amorphous InGaZnO4 generated with a cooling rate of 270 K/ps, O atom (neighbours Ga at 1.82 Å (which has 3 O), Ga at 1.82 Å (5 O), In at 2.54 Å (6 O); 2.67 Å from the defect) at an O vacancy holding one H (charge -1; as H on metal; the missing O was bonded to 1 In and 2 Ga; nearest metals Ga at 1.7 Å, Ga at 1.8 Å, In at 2.5 Å, Ga at 3.4 Å and Zn at 3.4 Å) by LAK on r2SCAN geometries (remark: such values missed their lab check; a learned potential made the glass; metals trap two of the electrons, and in HSE06 such forms are almost never as stable as charge +1; includes a lasting rearrangement of the glass; the sign means little, as η is near 1) => C_Q (e²qQ/h) of ¹⁷O 3.74 MHz, η (EFG) 0.97